We ran DFT-LDA on monolayer GaInS₂Se in the α-In₂Se₃ structure (bottom to top: S-Ga-Se-In-S) (the polar form is the one with its fourfold metal below, uniform polarization reversal at fixed lattice) (remark: not checked against measurements) and found that its Eb (polar → reversed) is 326.21 meV per 5-atom cell and its backward polarization reversal barrier from the reversed form is 13.17 meV per 5-atom cell.

When Al₂Se₂Te quintuple layer of α-In₂Se₃ type (Te-Al-Se-Al-Se from the top) (the polar form is the one with its fourfold metal below, uniform polarization reversal at fixed lattice) is calculated with DFT (r2SCAN) (remark: not checked against measurements), the Eb (polar → reversed) is 235.74 meV per 5-atom cell and the backward polarization reversal barrier from the reversed form is 155.46 meV per 5-atom cell.